Simulation summary

formula & symmetry & theory & mean Bader charge (Cs) [e] & mean Bader charge (Zn) [e] & mean Bader charge (Pu) [e] & mean Bader charge (Se) [e] \\
\hline
orthorhombic CsZnPuSe3 & Cmcm & r2SCAN+rVV10 & 0.81 & 0.73 & 1.72 & -1.09 \\